First-principles data

* orthorhombic ordered Hf₀.₅Ti₀.₅O₂ in Pmmn: optB88-vdW cell volume per atom 10.6 Å³ per atom
* TaHfC2 in P-3m1: revTPSS calculated energy band gap 0.00 eV
* hexagonal Mn₂SbCd in P-6m2: PET-OMat-S (machine-learned potential) formation energy 0.30 eV per atom
* orthorhombic WTiSi₂ in Pmc2₁, +1.5% axial strain along [010] at fixed cross-section: PET-OMat-S (machine-learned potential) E(ε) − E(0) 3.893 meV per atom, σ_uniaxial (tensile > 0) 5.700 GPa